(11-20)-oriented Zn₂SSe surface (space group P3m1), 7.9 Å film
functional: HSE06@PBE
theoretical smallest valence-to-conduction band gap at the same k-point: 3.320 eV

Hf₃S₄Se₂ (space group P-3m1), neutral copper in an interstitial position (Cuᵢ), 36-atom cell
functional: PBE+D3(BJ)
remark: doubtful
net spin magnetic moment per cell: 0.118 Bohr magnetons
highest spin magnetic moment among all atomic sites: 0.010 Bohr magnetons

Y₃Sc₂InN₆ (space group Cm)
functional: PBEsol
lattice parameter a: 17.14 Å
cell length b: 3.332 Å
lattice constant c: 5.789 Å
density ρ: 5.920 g cm⁻³
mean nearest-neighbor separation: 2.304 Å
conventional unit cell angle β: 109.5 degrees

Ge3CSi12 (space group Pm)
functional: PET-OMAD-S (machine-learned potential)
alloy formation enthalpy from the R3m parent compounds GeSi₃ and CSi₃: 39.93 meV atom⁻¹

CoNiCu₄ (space group R-3m), palladium substituting for nickel (PdNi), 1 in 4
functional: PBEsol
lattice parameter a: 3.856 Å
lattice constant c: 18.78 Å
mean dopant–neighbour distance over the 8 closest atoms: 2.467 Å
change in cell volume per atom: 2.121 %

HfZrMo4 (space group F-43m), Sc substituting for Zr, 1 in 4
functional: optB88-vdW
DOS near E_F (about ±0.4 eV): 0.640 states/eV per atom

(0001)-oriented α-Bi surface, 19.2 Å film
functional: WC
remark: doubtful
DOS near E_F (about ±0.2 eV): 0.144 states/eV per atom

HfMoO₅ (space group Pm)
functional: PBE
theoretical electronic band gap: 0.5 eV

GaInO₃ (space group R-3)
functional: MACE-MPA-0+D3(BJ) (machine-learned potential)
C44: 70.43 GPa
Poisson's ratio (Hill): 0.318
aggregate compressional wave velocity V_P: 6.409 km/s
S-wave velocity of the polycrystalline material: 3.309 km/s
Debye temperature derived from elastic moduli: 491.0 K

SnSiGe₂ (space group R3m), aluminum substituting for tin (AlSn), under +3% of biaxial strain in the (0001) plane ({111} on the underlying cubic axes), 1 in 7
functional: LDA
remark: doubtful: it includes the strain energy of another functional's geometry
substitution energy: 0.3 eV

phenacite-type Ge₃N₄, neutral nitrogen monovacancy (VN) (site 2 of 2), 28-atom cell
functional: PBEsol
theoretical width of the largest electronic gap close to E_F: 1.325 eV
theoretical gap between the highest occupied and lowest unoccupied levels: 0.000 eV

GeSiO₄ (space group Pmn2₁)
functional: LDA
remark: doubtful: it includes the strain energy of another functional's geometry
ΔH_f: -2.5 eV atom⁻¹

MgCd₃Zn₄O₈ (space group Cm), neutral cadmium interstitial (Cdᵢ), 32-atom cell, from the pure elements
functional: PBEsol
defect formation enthalpy ΔH_f: 3.1 eV

TiMoGeSi₃ (space group C2)
functional: PBEsol
DOS near E_F (about ±0.2 eV): 0.423 states/eV per atom

(10-10)-oriented 2H-SiC surface (space group P6₃mc), 13.3 Å film, hydrogen-capped
functional: PBEsol
surface energy γ relative to the bulk crystal and gas-phase H₂: 0.011 J/m2

InF₃ (space group R-3c), tin substituting for indium (SnIn), 1 in 8
functional: r²SCAN
remark: doubtful
net spin magnetic moment per cell: 0.476 Bohr magnetons
highest spin magnetic moment among all atomic sites: 0.189 Bohr magnetons